DFT results

Crystal & Space group & Case & Theory & Remark & Result & experiment \\
\hline
(110) Al surface & #139 & 22.0 Å thick film & PET-OMAD-S (machine-learned potential) & doubtful & surface energy γ 1.07 J/m2 & Al (Fm-3m): mean surface energy 0.98 J/m² \\
Sc4Ir2PdZn & R-3m & - & BEEF-vdW & - & density of electronic states g(E) within roughly 0.4 eV on either side of the Fermi level 0.599 states/eV per atom & - \\
Hf3ZrN2 & P-3m1 & W substituting for Zr, 1 in 6 & DFT (PBEsol) & - & density of electronic states g(E) within roughly 0.4 eV on either side of the Fermi level 0.646 states/eV per atom & - \\
ordered In$_{0.5}$Ga$_{0.5}$Al$_{5}$N$_{5}$As & #1 & - & DFT (PBEsol) & - & density of electronic states g(E) within roughly 0.4 eV on either side of the Fermi level 0.059 states/eV per atom; ΔH$_{mix}$ relative to GaAl$_{5}$N$_{5}$As (Cm) and InAl$_{5}$N$_{5}$As (Cm) 0.295 meV atom⁻¹ & - \\